Relaxed structures from a DFT study of an adatom of vanadium on free-standing monolayer 2H-MoS2

They can include metastable forms and reference structures, such as a clean host or a free molecule. Learned potentials proposed many of the starting structures, and made any amorphous part.

A slab (Mo36S72V, net moment 5 μB), relaxed in rev-vdW-DF2:
109
Lattice="19.0201 0 0 -9.5101 16.4719 0 0 0 19" pbc="T T F"
S 0 1.812 7.326
S 3.169 1.83 7.283
S 6.336 1.831 7.265
S 9.51 1.831 7.257
S 12.684 1.831 7.265
S 15.851 1.83 7.283
S -1.584 4.569 7.273
S 1.584 4.569 7.273
S 4.754 4.572 7.265
S 7.924 4.575 7.257
S 11.096 4.575 7.257
S 14.267 4.572 7.265
S -3.17 7.32 7.258
S 0 7.316 7.261
S 3.17 7.32 7.258
S 6.341 7.32 7.257
S 9.51 7.322 7.257
S 12.679 7.32 7.257
S -4.756 10.067 7.258
S -1.585 10.066 7.255
S 1.585 10.066 7.255
S 4.756 10.067 7.258
S 7.928 10.069 7.265
S 11.092 10.069 7.265
S -6.345 12.815 7.273
S -3.174 12.814 7.261
S 0 12.812 7.255
S 3.174 12.814 7.261
S 6.346 12.815 7.273
S 9.51 12.813 7.283
S -7.941 15.566 7.326
S -4.761 15.56 7.273
S -1.586 15.557 7.258
S 1.586 15.557 7.258
S 4.761 15.56 7.273
S 7.941 15.566 7.326
Mo 6.346 -0.001 8.832
Mo 9.51 0 8.824
Mo 12.674 -0.001 8.832
Mo 4.76 2.748 8.842
Mo 7.927 2.746 8.827
Mo 11.093 2.746 8.827
Mo 14.26 2.748 8.842
Mo -3.172 5.496 8.832
Mo 0 5.494 8.839
Mo 3.172 5.496 8.832
Mo 6.342 5.492 8.827
Mo 9.51 5.491 8.824
Mo 12.678 5.492 8.827
Mo -4.755 8.236 8.824
Mo -1.585 8.238 8.825
Mo 1.585 8.238 8.825
Mo 4.755 8.236 8.824
Mo 7.925 8.234 8.827
Mo 11.095 8.234 8.827
Mo -6.336 10.976 8.832
Mo -3.169 10.98 8.825
Mo 0 10.981 8.822
Mo 3.169 10.98 8.825
Mo 6.336 10.976 8.832
Mo 9.51 10.976 8.842
Mo -4.752 13.725 8.839
Mo -1.584 13.726 8.825
Mo 1.584 13.726 8.825
Mo 4.752 13.725 8.839
Mo 0 0 8.897
Mo 3.188 0.01 8.858
Mo 15.832 0.01 8.858
Mo 1.602 2.756 8.858
Mo 17.418 2.756 8.859
Mo 7.925 13.706 8.858
Mo 11.096 13.706 8.858
S 3.187 1.84 10.425
S 6.351 1.831 10.401
S 9.51 1.83 10.393
S 12.669 1.831 10.401
S 15.833 1.84 10.425
S -1.595 4.6 10.411
S 1.594 4.6 10.411
S 4.761 4.584 10.401
S 7.927 4.577 10.393
S 11.093 4.577 10.393
S 14.259 4.584 10.401
S -3.171 7.328 10.395
S 0 7.33 10.397
S 3.171 7.328 10.395
S 6.34 7.321 10.394
S 9.51 7.318 10.393
S 12.681 7.321 10.393
S -4.749 10.061 10.395
S -1.583 10.067 10.392
S 1.583 10.067 10.392
S 4.749 10.061 10.395
S 7.92 10.056 10.401
S 11.1 10.056 10.401
S -6.323 12.791 10.411
S -3.162 12.807 10.397
S 0 12.809 10.392
S 3.162 12.807 10.397
S 6.323 12.791 10.411
S 9.51 12.792 10.425
S -4.729 15.553 10.411
S -1.578 15.554 10.395
S 1.578 15.554 10.395
S 4.729 15.553 10.411
S 0 1.922 10.501
S -7.845 15.511 10.5
S 7.845 15.51 10.5
V -0.001 0 11.745

A slab (Mo36S72V, charge -1, net moment 6 μB), relaxed in rev-vdW-DF2:
109
Lattice="19.0201 0 0 -9.5101 16.4719 0 0 0 19" pbc="T T F"
S 6.339 1.822 7.227
S 9.512 1.822 7.228
S 4.75 4.573 7.225
S 7.926 4.573 7.216
S 11.101 4.573 7.226
S 3.163 7.324 7.228
S 6.339 7.322 7.216
S 9.512 7.322 7.217
S 12.688 7.324 7.229
S -4.751 10.069 7.239
S -1.585 10.065 7.242
S 1.582 10.069 7.239
S 4.75 10.072 7.229
S 7.926 10.073 7.227
S 11.101 10.072 7.23
S -3.171 12.813 7.243
S 0.003 12.813 7.243
S -1.584 15.553 7.238
S -0.021 1.818 7.326
S 3.164 1.825 7.252
S 12.687 1.825 7.252
S 15.872 1.818 7.328
S -1.585 4.54 7.296
S 1.578 4.573 7.252
S 14.273 4.573 7.252
S -3.163 7.307 7.253
S -0.006 7.308 7.252
S -6.349 12.825 7.254
S 3.18 12.825 7.254
S 6.341 12.82 7.254
S 9.51 12.82 7.256
S -7.956 15.575 7.297
S -4.771 15.558 7.252
S 1.601 15.558 7.253
S 4.788 15.575 7.299
S 7.926 15.582 7.329
Mo 3.172 0.003 8.838
Mo 6.342 -0.002 8.805
Mo 12.679 0.003 8.839
Mo 4.766 2.746 8.799
Mo 7.925 2.746 8.79
Mo 11.085 2.746 8.8
Mo 1.607 2.76 8.823
Mo 14.242 2.759 8.822
Mo 0.004 5.491 8.837
Mo 3.176 5.5 8.799
Mo 6.342 5.492 8.784
Mo 9.508 5.492 8.785
Mo 12.675 5.5 8.8
Mo 15.848 5.491 8.838
Mo -4.754 8.238 8.806
Mo -1.585 8.24 8.817
Mo 1.584 8.238 8.806
Mo 4.756 8.236 8.79
Mo 7.925 8.234 8.785
Mo 11.095 8.236 8.791
Mo -6.338 10.981 8.807
Mo -3.168 10.982 8.809
Mo -0.001 10.982 8.809
Mo 3.168 10.982 8.807
Mo 6.336 10.972 8.802
Mo 9.515 10.972 8.802
Mo -4.751 13.725 8.818
Mo -1.584 13.725 8.809
Mo 1.582 13.725 8.818
Mo 4.758 13.724 8.839
Mo 7.924 13.701 8.827
Mo 11.094 13.725 8.84
Mo -0.001 16.47 8.806
Mo -1.583 2.758 8.908
Mo -9.499 16.467 8.909
Mo 6.331 16.467 8.91
S 3.204 1.845 10.391
S 6.349 1.834 10.367
S 9.501 1.834 10.367
S 12.647 1.845 10.392
S -1.584 4.617 10.442
S 1.614 4.598 10.392
S 4.767 4.582 10.359
S 7.925 4.581 10.354
S 11.084 4.582 10.36
S 14.237 4.598 10.392
S -3.174 7.333 10.387
S 0.005 7.333 10.387
S 3.178 7.327 10.367
S 6.345 7.318 10.354
S 9.506 7.318 10.355
S 12.673 7.327 10.368
S -4.755 10.066 10.375
S -1.584 10.072 10.382
S 1.586 10.066 10.374
S 4.754 10.056 10.368
S 7.925 10.052 10.362
S 11.097 10.056 10.369
S -6.331 12.801 10.388
S -3.164 12.809 10.382
S -0.005 12.809 10.382
S 3.162 12.801 10.388
S 6.335 12.775 10.395
S 9.515 12.775 10.395
S -7.889 15.538 10.443
S 4.72 15.537 10.443
S -4.741 15.556 10.387
S -1.585 15.558 10.374
S 1.572 15.555 10.388
S 0.076 1.875 10.515
S 15.777 1.875 10.516
S 7.926 15.473 10.519
V 17.437 0.918 11.784
